Computed values

Within ωB97X-D3(BJ), gaseous Co(acac)3⁻ (quartet, anion of: tris(acetylacetonato)cobalt) is found to have a Hirshfeld charge q(Co) of 0.39 e, a Hirshfeld charge on each acetylacetonato ligand of -0.46 e, a Co Hirshfeld spin population of 2.72 and a Hirshfeld spin population on each acetylacetonato ligand of 0.10.
an O vacancy holding two H in amorphous In2O3 (mean over sites, Fermi level at the conduction band minimum, against ½O2 and ½H2) was studied in HISS (remark: a learned potential made the glass; not checked against measurements), where its defect formation energy E^f[X^q] for q = +2 equals 2.40 eV and its defect formation energy E^f[X^q] for q = 0 equals 4.04 eV.
Within rev-vdW-DF2, atomic hydrogen on the (111) surface of iridium precovered with 1.2 ethylcyclopentadienyl groups per square nanometer (slab area 1.61 × 10⁻¹⁴ cm² per cell) (remark: this method missed its lab check on clean surfaces; the clean surface's cell may differ in width) is found to have an E_ads − E_ads(clean surface), positive if weaker of 0.16 eV.
AsH3 adsorbed on methylated a-SiO2 slab modeling SiOCH, bearing 2.8 Si-CH3 groups and 1.4 OH groups per nm² (1.45 nm² of surface per supercell) was studied in r2SCAN+rVV10 (remark: not checked against measurements; one patch of a glass that a learned potential made; the slab may have a lower form), where its E_ads of the molecule (negative = bound) equals -0.38 eV.
wurtzite Al0.75Sc0.25N with Hf on 6.25% of the cation sites and compensating vacancies on 2.08% of the cation sites ((0001) film at -3% biaxial strain, one quasi-random Al32Sc12Hf3N48 cell) was studied in LDA (remark: not checked against measurements), where its lattice parameter a equals 3.160 angstrom and its lattice constant c equals 5.035 angstrom.
A C atom (in C2H6N; bonded to 3 H and N, and to La of the surface) of the adsorbed product of the step SiMe3(NMe2) → SiMe3* + NMe2* on clean hexagonal La2O3(0001) (adsorbed at a surface density of 0.83 × 10¹⁴ per cm²) was studied in r2SCAN ΔSCF on r2SCAN+rVV10 geometries (remark: not checked against measurements; the product may have lower forms; a little less sure, as it converged slowly), where its C 1s CLS (reference: C bonded to 3 H and 1 N in gaseous TMSDMA) equals -0.87 eV and its C 1s XPS shift, final-state part (ref. C bonded to 3 H and 1 N in SiMe3(NMe2) gas) equals -1.49 eV.
gaseous Mo(NMe2) (name: (dimethylamido)molybdenum) was studied in binary-encounter-Bethe (BEB) theory on Hartree-Fock orbitals with an ωB97M-V threshold (remark: not checked against measurements; Hartree-Fock's electronic state may differ from DFT's), where its k_ion (Maxwellian electrons, kBT = 2 eV) equals 1.8e-15 m³/s, its k_ion (Maxwellian electrons, kBT = 3 eV) equals 7.8e-15 m³/s, its k_ion (Maxwellian electrons, kBT = 5 eV) equals 3.3e-14 m³/s and its k_ion (Maxwellian electrons, kBT = 10 eV) equals 1.2e-13 m³/s.
Within PBEsol ΔSCF on r2SCAN+rVV10 geometries, a Hf atom (bonded to 4 Cl, and to 3 Al of the surface) of intact adsorbed HfCl4 on Al(111) (clean surface) (adsorbed at a surface density of 0.91 × 10¹⁴ per cm²) (remark: not checked against measurements; less sure for a transition metal in a compound) is found to have a work-function-corrected Hf 4f7/2 binding energy shift vs. Hf with 4 bonded Cl neighbours in HfCl4 vapour (Φ of the adsorbate-free surface added) of -4.11 eV.
gaseous GaH2Me (name: dihydrido(methyl)gallium) was studied in ωB97M-V//ωB97X-D3(BJ), where its vertical ionisation energy (VIE) equals 10.40 eV.
Within r2SCAN, a Zn atom (bonded to 5 O; 2.87 Å from the defect) at an O vacancy holding one H (charge +1; as H on metal; the missing O was bonded to 4 In; nearest metals In at 2.2 Å, In at 2.3 Å, In at 2.5 Å, In at 2.7 Å and Zn at 2.9 Å) in amorphous indium-zinc oxide (5:1 In:Zn) (remark: not checked against measurements; a learned potential made the glass; without the cell's charged background, about 0.2 eV higher per unit of positive charge; with the core hole its sign may differ) is found to have an initial-state Zn 1s core-level binding energy shift relative to the Zn average in the defect-free film of 0.24 eV and a Zn 1s binding energy shift in the initial-state approximation, relative to the same atom without the defect of 0.04 eV.
Within rev-vdW-DF2//r2SCAN+rVV10, an inhibitor layer of benzaldehyde (bound by benzaldehyde → C7H5O* + ½ H2) on bare Ru(0001) slab (1.57 nm² of surface per supercell) (remark: r2SCAN+rVV10 missed its lab check on layers' densities and losses) is found to have a saturation coverage, until sites run out or further molecules gain over 2.0 eV less than the first of 2.5 molecules per nm².
Within harmonic transition-state theory on r2SCAN+rVV10//rev-vdW-DF2, the conversion of Ta(NH3)Cl4* to Ta(HCl)(NH2)Cl3* on N-terminated ε-TaN(10-11) (remark: the same calculation in rev-vdW-DF2 missed its lab check on barriers; only an estimate, as no saddle converged; further bonds break past the saddle) is found to have a lg(k_fwd/s⁻¹) at 200 °C of -4.7, a lg(k_fwd/s⁻¹) at 300 °C of -1.3, a lg(k_fwd/s⁻¹) at 400 °C of 1.0 and a common logarithm of the rate constant of the back reaction in s⁻¹ at 300 °C of 6.3.